Simulation summary

formula  symmetry  method  formation energy per atom [eV atom⁻¹]
Ruddlesden–Popper SnCs₂I₂Cl₂  I4/mmm, no. 139  r2SCAN+rVV10  -1.60
leiteite (zinc metaarsenite)  -  r2SCAN+rVV10  -1.44
Sr2As  I4/mmm  r2SCAN+rVV10  -1.06
In₃AgSe₅  P1, no. 1  r2SCAN+rVV10  -0.60